Computed values

compound & symmetry & theory & bulk elastic modulus [GPa] \\
\hline
Ge₅C₃ & P4̄3m & GFN1-xTB (tight binding) & 121 \\
Mg₈SSe₄Te₃ & P3m1 & PET-OMat-S (machine-learned potential) & 40 \\